Simulation summary

According to r2SCAN, K$_{2}$Au$_{3}$Si$_{4}$O$_{8}$ [P-1, triclinic] has a net magnetic moment of 0.0 μB per atom.
According to r2SCAN+D3, OsCl$_{3}$ [P6$_{3}$/mcm, hexagonal] has a density of 5.42 g/cm³, an energy above competing phases of 62 meV/atom and a states at Fermi level of 0.62 per eV per atom. As measured, OsCl3 (phase not stated) has a density of 5.3 g/cm³.